| compound | theory | remark | result | experiment |
|---|---|---|---|---|
| interface of Cd0.4375Mg0.5625S0.4375Te0.5625 with Hg0.25Zn0.75Se0.1875Te0.8125, strained to ZnTe (001) | HSE06+SOC | - | conduction band discontinuity ΔE_c (positive if higher in Hg0.25Zn0.75Se0.1875Te0.8125) -0.206 eV; valence band discontinuity ΔE_v (positive if higher in Cd0.4375Mg0.5625S0.4375Te0.5625) -0.711 eV; computed energy gap of Cd0.4375Mg0.5625S0.4375Te0.5625 2.088 eV; computed energy gap of Hg0.25Zn0.75Se0.1875Te0.8125 1.171 eV | - |
| interface of AlGaAs (Al content 6.25%) with AlAsP (P content 12.5%), strained to GaAs (001) | HSE06+SOC | - | conduction band discontinuity ΔE_c (positive if higher in AlAs0.875P0.125) 0.002 eV; valence band discontinuity ΔE_v (positive if higher in Al0.0625Ga0.9375As) 0.599 eV; computed energy gap of Al0.0625Ga0.9375As 1.373 eV; computed energy gap of AlAs0.875P0.125 1.974 eV | - |
| interface of potassium niobate with K0.5Na0.5TaO3, strained to BaHf0.25Ti0.75O3 (001) | a dielectric-dependent hybrid+SOC | this method failed a lab check: barrier for electrons | conduction band discontinuity ΔE_c (positive if higher in K0.5Na0.5TaO3) 0.752 eV | - |
| interface of zinc selenide with CdMgS (Cd content 6.25%), strained to GaAs (001) | HSE06+SOC | - | conduction band discontinuity ΔE_c (positive if higher in Cd0.0625Mg0.9375S) 0.443 eV; valence band discontinuity ΔE_v (positive if higher in ZnSe) 1.526 eV; computed energy gap of ZnSe 2.318 eV; computed energy gap of Cd0.0625Mg0.9375S 4.288 eV | - |
| interface of InAlSb (In content 62.5%) with In0.9375Al0.0625As0.1875Sb0.8125, strained to InSb (001) | HSE06+SOC | a layer has next to no gap | conduction band discontinuity ΔE_c (positive if higher in In0.9375Al0.0625As0.1875Sb0.8125) -0.547 eV; valence band discontinuity ΔE_v (positive if higher in In0.625Al0.375Sb) -0.051 eV; computed energy gap of In0.625Al0.375Sb 0.528 eV; computed energy gap of In0.9375Al0.0625As0.1875Sb0.8125 -0.070 eV | - |
| interface of In0.1875Ga0.8125P0.5625Sb0.4375 with indium phosphide, strained to InP (001) | HSE06+SOC | - | conduction band discontinuity ΔE_c (positive if higher in InP) -0.307 eV; valence band discontinuity ΔE_v (positive if higher in In0.1875Ga0.8125P0.5625Sb0.4375) 0.671 eV; computed energy gap of In0.1875Ga0.8125P0.5625Sb0.4375 1.020 eV; computed energy gap of InP 1.384 eV | - |
| interface of indium phosphide with In0.8125Al0.1875As0.6875P0.3125, strained to InP (001) | HSE06+SOC | - | conduction band discontinuity ΔE_c (positive if higher in In0.8125Al0.1875As0.6875P0.3125) -0.068 eV; valence band discontinuity ΔE_v (positive if higher in InP) -0.275 eV; computed energy gap of InP 1.384 eV; computed energy gap of In0.8125Al0.1875As0.6875P0.3125 1.041 eV | - |
| interface of lead zirconate with KTa0.75Nb0.25O3, strained to BiScO3 (001) | a dielectric-dependent hybrid+SOC | this method failed a lab check: barrier for electrons | conduction band discontinuity ΔE_c (positive if higher in KTa0.75Nb0.25O3) -0.812 eV | - |
| interface of germanium with SiGe (Ge content 56.25%), strained to Ge (110) | HSE06+SOC | - | conduction band discontinuity ΔE_c (positive if higher in Si0.4375Ge0.5625) -0.103 eV; valence band discontinuity ΔE_v (positive if higher in Ge) 0.282 eV; computed energy gap of Ge 0.716 eV; computed energy gap of Si0.4375Ge0.5625 0.894 eV | - |
| In0.25Ga0.75As/Al0.0625Ga0.9375As0.375Sb0.625 on InP(001) | HSE06+SOC | - | conduction band discontinuity ΔE_c (positive if higher in Al0.0625Ga0.9375As0.375Sb0.625) 0.493 eV; valence band discontinuity ΔE_v (positive if higher in In0.25Ga0.75As) -0.389 eV; computed energy gap of In0.25Ga0.75As 0.609 eV; computed energy gap of Al0.0625Ga0.9375As0.375Sb0.625 0.713 eV | - |
| interface of β-AlIn0.25Ga0.75O3 with β-(Al0.625Ga0.375)2O3, strained to β-Ga2O3 (010) | a dielectric-dependent hybrid+SOC | - | conduction band discontinuity ΔE_c (positive if higher in β-(Al0.625Ga0.375)2O3) 0.655 eV; computed energy gap of β-AlIn0.25Ga0.75O3 5.733 eV; computed energy gap of β-(Al0.625Ga0.375)2O3 6.367 eV | - |
| interface of InAlP (In content 50%) with Al0.625Ga0.375P0.75Sb0.25, strained to GaAs (001) | HSE06+SOC | - | conduction band discontinuity ΔE_c (positive if higher in Al0.625Ga0.375P0.75Sb0.25) -0.043 eV; valence band discontinuity ΔE_v (positive if higher in In0.5Al0.5P) -0.633 eV; computed energy gap of In0.5Al0.5P 2.199 eV; computed energy gap of Al0.625Ga0.375P0.75Sb0.25 1.523 eV | - |
| In0.75Al0.25P/In0.1875Al0.8125As on InP(001) | HSE06+SOC | - | conduction band discontinuity ΔE_c (positive if higher in In0.1875Al0.8125As) 0.157 eV; valence band discontinuity ΔE_v (positive if higher in In0.75Al0.25P) -0.162 eV; computed energy gap of In0.75Al0.25P 1.759 eV; computed energy gap of In0.1875Al0.8125As 1.753 eV | - |
| interface of In0.625Ga0.375As0.875Sb0.125 with InGaAs (In content 62.5%), strained to InP (001) | HSE06+SOC | - | conduction band discontinuity ΔE_c (positive if higher in In0.625Ga0.375As) -0.009 eV; valence band discontinuity ΔE_v (positive if higher in In0.625Ga0.375As0.875Sb0.125) 0.198 eV; computed energy gap of In0.625Ga0.375As0.875Sb0.125 0.347 eV; computed energy gap of In0.625Ga0.375As 0.536 eV | - |
| interface of AlAs0.375P0.125Sb0.5 with GaAsSb (Sb content 56.25%), strained to InP (110) | HSE06+SOC | - | conduction band discontinuity ΔE_c (positive if higher in GaAs0.4375Sb0.5625) -0.251 eV; valence band discontinuity ΔE_v (positive if higher in AlAs0.375P0.125Sb0.5) -0.587 eV; computed energy gap of AlAs0.375P0.125Sb0.5 1.533 eV; computed energy gap of GaAs0.4375Sb0.5625 0.695 eV | - |
| interface of indium phosphide with In0.5625Al0.25Ga0.1875As0.8125P0.1875, strained to InP (110) | HSE06+SOC | - | conduction band discontinuity ΔE_c (positive if higher in In0.5625Al0.25Ga0.1875As0.8125P0.1875) -0.018 eV; valence band discontinuity ΔE_v (positive if higher in InP) -0.250 eV; computed energy gap of InP 1.384 eV; computed energy gap of In0.5625Al0.25Ga0.1875As0.8125P0.1875 1.117 eV | - |
| interface of SiGe (Ge content 9.375%) with SiGe (Ge content 25%), strained to Si (001) | HSE06+SOC | - | conduction band discontinuity ΔE_c (positive if higher in Si0.75Ge0.25) 0.053 eV; valence band discontinuity ΔE_v (positive if higher in Si0.90625Ge0.09375) -0.164 eV; computed energy gap of Si0.90625Ge0.09375 1.046 eV; computed energy gap of Si0.75Ge0.25 0.935 eV | - |
| interface of gallium antimonide with Al0.3125Ga0.6875As0.0625Sb0.9375, strained to GaSb (110) | HSE06+SOC | - | conduction band discontinuity ΔE_c (positive if higher in Al0.3125Ga0.6875As0.0625Sb0.9375) 0.178 eV; valence band discontinuity ΔE_v (positive if higher in GaSb) 0.167 eV; computed energy gap of GaSb 0.593 eV; computed energy gap of Al0.3125Ga0.6875As0.0625Sb0.9375 0.939 eV | - |
| interface of MgSTe (Te content 12.5%) with ZnSeTe (Te content 18.75%), strained to ZnSe0.8125Te0.1875 (110) | HSE06+SOC | - | conduction band discontinuity ΔE_c (positive if higher in ZnSe0.8125Te0.1875) -0.504 eV; valence band discontinuity ΔE_v (positive if higher in MgS0.875Te0.125) -0.933 eV; computed energy gap of MgS0.875Te0.125 3.450 eV; computed energy gap of ZnSe0.8125Te0.1875 2.013 eV | - |
| interface of cadmium telluride with HgMgTe (Hg content 18.75%), strained to CdTe (001) | HSE06+SOC | - | conduction band discontinuity ΔE_c (positive if higher in Hg0.1875Mg0.8125Te) 0.344 eV; valence band discontinuity ΔE_v (positive if higher in CdTe) 0.399 eV; computed energy gap of CdTe 1.266 eV; computed energy gap of Hg0.1875Mg0.8125Te 2.010 eV | - |
| InP/AlAs0.8125Sb0.1875 on InP(001) | HSE06+SOC | - | conduction band discontinuity ΔE_c (positive if higher in AlAs0.8125Sb0.1875) 0.367 eV; valence band discontinuity ΔE_v (positive if higher in InP) -0.260 eV; computed energy gap of InP 1.384 eV; computed energy gap of AlAs0.8125Sb0.1875 1.491 eV | - |
| interface of β-(In0.25Ga0.75)2O3 with β-(In0.125Ga0.875)2O3, strained to β-(In0.25Ga0.75)2O3 (−201) | a dielectric-dependent hybrid+SOC | - | conduction band discontinuity ΔE_c (positive if higher in β-(In0.125Ga0.875)2O3) -0.019 eV; computed energy gap of β-(In0.25Ga0.75)2O3 4.421 eV; computed energy gap of β-(In0.125Ga0.875)2O3 4.521 eV | - |
| interface of In0.0625Al0.9375As0.25Sb0.75 with Al0.125Ga0.875As0.1875Sb0.8125, strained to InAs (001) | HSE06+SOC | - | conduction band discontinuity ΔE_c (positive if higher in Al0.125Ga0.875As0.1875Sb0.8125) -0.472 eV; valence band discontinuity ΔE_v (positive if higher in In0.0625Al0.9375As0.25Sb0.75) -0.397 eV; computed energy gap of In0.0625Al0.9375As0.25Sb0.75 1.459 eV; computed energy gap of Al0.125Ga0.875As0.1875Sb0.8125 0.590 eV | - |
| interface of silicon with SiGe (Ge content 75%), strained to Si0.5Ge0.5 (001) | HSE06+SOC | - | conduction band discontinuity ΔE_c (positive if higher in Si0.25Ge0.75) 0.583 eV; valence band discontinuity ΔE_v (positive if higher in Si) -0.527 eV; computed energy gap of Si 0.793 eV; computed energy gap of Si0.25Ge0.75 0.848 eV | - |
| interface of indium phosphide with InGaAs (In content 18.75%), strained to InP (001) | HSE06+SOC | - | conduction band discontinuity ΔE_c (positive if higher in In0.1875Ga0.8125As) -0.219 eV; valence band discontinuity ΔE_v (positive if higher in InP) -0.539 eV; computed energy gap of InP 1.384 eV; computed energy gap of In0.1875Ga0.8125As 0.626 eV | - |
| interface of AlGaAs (Al content 43.75%) with AlAsP (P content 18.75%), strained to Al0.4375Ga0.5625As (001) | HSE06+SOC | - | conduction band discontinuity ΔE_c (positive if higher in AlAs0.8125P0.1875) -0.350 eV; valence band discontinuity ΔE_v (positive if higher in Al0.4375Ga0.5625As) 0.391 eV; computed energy gap of Al0.4375Ga0.5625As 1.910 eV; computed energy gap of AlAs0.8125P0.1875 1.951 eV | - |
| interface of β-(Al0.75Ga0.25)2O3 with β-AlGaO3, strained to β-AlGaO3 (001) | a dielectric-dependent hybrid+SOC | - | conduction band discontinuity ΔE_c (positive if higher in β-AlGaO3) -0.380 eV; computed energy gap of β-(Al0.75Ga0.25)2O3 6.909 eV; computed energy gap of β-AlGaO3 6.349 eV | - |
| interface of AlAsP (P content 68.75%) with AlAsP (P content 6.25%), strained to GaAs (001) | HSE06+SOC | - | conduction band discontinuity ΔE_c (positive if higher in AlAs0.9375P0.0625) 0.298 eV; valence band discontinuity ΔE_v (positive if higher in AlAs0.3125P0.6875) -0.192 eV; computed energy gap of AlAs0.3125P0.6875 1.880 eV; computed energy gap of AlAs0.9375P0.0625 1.987 eV | - |
| interface of AlGaSb (Al content 68.75%) with aluminum antimonide, strained to InAs (001) | HSE06+SOC | - | conduction band discontinuity ΔE_c (positive if higher in AlSb) -0.025 eV; valence band discontinuity ΔE_v (positive if higher in Al0.6875Ga0.3125Sb) 0.146 eV; computed energy gap of Al0.6875Ga0.3125Sb 1.298 eV; computed energy gap of AlSb 1.419 eV | - |
| interface of germanium with silicon, strained to Si (001) | HSE06+SOC | - | conduction band discontinuity ΔE_c (positive if higher in Si) -0.392 eV; valence band discontinuity ΔE_v (positive if higher in Ge) 1.060 eV; computed energy gap of Ge 0.455 eV; computed energy gap of Si 1.123 eV | the interface of Ge with Si (amorphous): conduction band offset = 0.5 eV (Si's edge is the higher, film, a-Si/a-Ge, from optical gaps and measured zero valence offset); the interface of Si with Ge: valence band offset = 0.81 eV (Ge's edge is the higher, strained Ge on (001) Si) |
| interface of InAlSb (In content 18.75%) with InPSb (Sb content 50%), strained to InAs0.4375Sb0.5625 (001) | HSE06+SOC | - | conduction band discontinuity ΔE_c (positive if higher in InP0.5Sb0.5) -0.969 eV; valence band discontinuity ΔE_v (positive if higher in In0.1875Al0.8125Sb) -0.003 eV; computed energy gap of In0.1875Al0.8125Sb 1.295 eV; computed energy gap of InP0.5Sb0.5 0.324 eV | - |
| interface of In0.5625Al0.4375As0.5625P0.4375 with GaAsSb (Sb content 18.75%), strained to In0.3125Ga0.6875As (001) | HSE06+SOC | - | conduction band discontinuity ΔE_c (positive if higher in GaAs0.8125Sb0.1875) -0.288 eV; valence band discontinuity ΔE_v (positive if higher in In0.5625Al0.4375As0.5625P0.4375) -0.636 eV; computed energy gap of In0.5625Al0.4375As0.5625P0.4375 1.751 eV; computed energy gap of GaAs0.8125Sb0.1875 0.827 eV | - |